Simulation summary

cubic perovskite KMgF3 (sheared by +3.38% between the [001] and [110] axes) was studied in r2SCAN meta-GGA, where its theoretical minimum direct band gap equals 8.587 eV.

orthorhombic Y4GaAs5 (space group Imm2) was studied in DFT (PBEsol), where its theoretical minimum direct band gap equals 1.306 eV.

Fr2BaCl4 (space group I4/mmm) (on the lattice of Fr2PbCl4) was studied in HSE06 hybrid DFT, where its theoretical minimum direct band gap equals 5.780 eV.

tetragonal HfSiO4 (space group I41/amd) (+2% (100) biaxial strain, out-of-plane dimension fixed) was studied in DFT-LDA, where its theoretical minimum direct band gap equals 5.544 eV.

akimotoite (MgSiO3) (+0.75% uniaxial strain parallel to [1-100]) was studied in M06, where its theoretical minimum direct band gap equals 9.213 eV. Measurements on unstrained MgSiO3 (enstatite, Pbca) find a band gap of 8.8 eV (300 K, normal-incidence specular reflectance).

cubic Rb2SBr6 (space group Fm-3m) was studied in HSE06 hybrid DFT, where its theoretical minimum direct band gap equals 2.610 eV.

GeBiTe3 (space group R-3) (+4.5% uniaxial strain along [1-100], other dimensions held) was studied in HSE06+D3(BJ), where its theoretical minimum direct band gap equals 0.541 eV, its strain energy per atom equals 13.14 meV/atom and its longitudinal stress in uniaxial tension (+) or compression (−) equals 2.874 GPa.

Within optB86b-vdW, PbZrO3 (space group Imma) is found to have a theoretical minimum direct band gap of 2.287 eV.